Simulation summary

We ran HSE on Y5Ge2O12 [C2/m] and found that its energy of formation is -2.98 eV per atom.
We ran GGA-PBEsol on CaZnOS [P63mc] (-1.5% uniaxial strain along [11-20]) and found that its volume is 16.8 Å³ per atom.